Computed values

Within r²SCAN, antifluorite Ir2P is found to have a formation enthalpy of -0.47 eV per atom.
Within r2SCAN+rVV10, CO2Ti4 in R-3m is found to have a formation enthalpy of -1.95 eV per atom.